Calculated properties

| crystal | space group | method | BSE refractive index at 589 nm |
|---|---|---|---|
| tetragonal cesium rubidium lithium telluride CsRbLi2Te2 | P4mm | G0W0+BSE | 2.240 |